## tetragonal ordered Hf0.75Ti0.25 [P4/mmm]
RPBE results
density of electronic states g(E) within roughly 0.4 eV on either side of the Fermi level: 1.556 states/eV per atom